DFT results

Compound; Symmetry; Theory; Remark; Result; observed
HfNbMo2C2; P3m1; DFT-PBEsol; -; "calculated density 10.07 g/cm^3; avg. NN distance rNN 2.146 angstrom; a 3.095 angstrom; c-axis lattice parameter 9.688 angstrom; average Hf-site bond length (3 nearest neighbors) 2.229 angstrom"; -
MoAu7; Im-3m; DFT-PBE; -; "calculated density 16.94 g/cm^3; avg. NN distance rNN 2.863 angstrom; a 6.612 angstrom; average Mo-site bond length (8 nearest neighbors) 2.863 angstrom"; -
MnTi2HfO6; R3, No. 146; DFT-PBEsol; doubtful; "calculated density 6.410 g/cm^3; avg. NN distance rNN 2.007 angstrom; a 5.203 angstrom; c-axis lattice parameter 14.09 angstrom; average Hf-site bond length (6 nearest neighbors) 2.102 angstrom"; -
LiGaO2; Cmmm, No. 65; DFT-PBE; -; "calculated density 3.895 g/cm^3; avg. NN distance rNN 1.895 angstrom; a 7.689 angstrom; cell length b 7.752 angstrom; c-axis lattice parameter 3.109 angstrom; average Li-site bond length (4 nearest neighbors) 1.970 angstrom"; LiGaO2 (orthorhombic, class 2mm, Pna21): density 4.19 g/cm³
CoPtGe2Si2; R-3m; DFT-PBEsol; -; "calculated density 8.324 g/cm^3; avg. NN distance rNN 2.370 angstrom; a 3.946 angstrom; c-axis lattice parameter 20.22 angstrom; average Pt-site bond length (8 nearest neighbors) 2.553 angstrom"; -
GeSiP2; R3m, No. 160; rev-vdW-DF2; -; "calculated density 2.893 g/cm^3; avg. NN distance rNN 2.294 angstrom; a 3.590 angstrom; c-axis lattice parameter 25.10 angstrom; average Ge-site bond length (3 nearest neighbors) 2.402 angstrom"; -
LiPtCdGa; F-43m, No. 216; DFT-PBEsol; doubtful; calculated density 10.32 g/cm^3; -
RhPtAl2; C2/m, No. 12; DFT-PBEsol; -; "calculated density 10.26 g/cm^3; avg. NN distance rNN 2.579 angstrom; a 8.120 angstrom; cell length b 2.892 angstrom; c-axis lattice parameter 4.959 angstrom; β (conventional cell) 101.9 deg"; -